At the r2SCAN level, BaCu₃Si (P4/nmm, #129) shows a Ba 5d projected DOS at the Fermi level (states/eV per Ba atom) of 0.87, a Cu 3d projected DOS at the Fermi level (states/eV per Cu atom) of 0.055 and a Si 3p projected DOS at the Fermi level (states/eV per Si atom) of 0.23. At the r2SCAN level, VPt₃ (Pm3̄m, #221) shows a V 3d projected DOS at the Fermi level (states/eV per V atom) of 1.50 and a Pt 5d projected DOS at the Fermi level (states/eV per Pt atom) of 0.72. At the r2SCAN level, Sc₅Ir₆Sn (Immm, #71) shows a Sc 3d projected DOS at the Fermi level (states/eV per Sc atom) of 0.12, an Ir 5d projected DOS at the Fermi level (states/eV per Ir atom) of 0.42, a Sn 5s projected DOS at the Fermi level (states/eV per Sn atom) of 0.042 and a Sn 5p projected DOS at the Fermi level (states/eV per Sn atom) of 0.17. According to r2SCAN, MgTiRhZn (P4mm, #99) has a Ti 3d projected DOS at the Fermi level (states/eV per Ti atom) of 1.36, a Rh 4d projected DOS at the Fermi level (states/eV per Rh atom) of 0.26 and a Zn 3d projected DOS at the Fermi level (states/eV per Zn atom) of 0.020. According to r²SCAN+rVV10, ScAgBi2 (P4/nmm) has a Sc 3d projected DOS at the Fermi level (states/eV per Sc atom) of 0.39, an Ag 4d projected DOS at the Fermi level (states/eV per Ag atom) of 0.040, a Bi 6s projected DOS at the Fermi level (states/eV per Bi atom) of 0.023 and a Bi 6p projected DOS at the Fermi level (states/eV per Bi atom) of 0.32. According to r2SCAN, CaLa₅N₆ (C2/m, #12) has a Ca 3d projected DOS at the Fermi level (states/eV per Ca atom) of 0.045, a La 5d projected DOS at the Fermi level (states/eV per La atom) of 0.050, a La 4f projected DOS at the Fermi level (states/eV per La atom) of 0.023 and a N 2p projected DOS at the Fermi level (states/eV per N atom) of 0.34. At the r2SCAN level, Ni₆SiAs (P4/mmm, #123) shows a Ni 3d projected DOS at the Fermi level (states/eV per Ni atom) of 0.50, a Si 3p projected DOS at the Fermi level (states/eV per Si atom) of 0.18, an As 4s projected DOS at the Fermi level (states/eV per As atom) of 0.013 and an As 4p projected DOS at the Fermi level (states/eV per As atom) of 0.43. According to r2SCAN, TiIrAl (P6̄2m, #189) has a Ti 3d projected DOS at the Fermi level (states/eV per Ti atom) of 0.30, an Ir 5d projected DOS at the Fermi level (states/eV per Ir atom) of 0.084 and an Al 3p projected DOS at the Fermi level (states/eV per Al atom) of 0.11.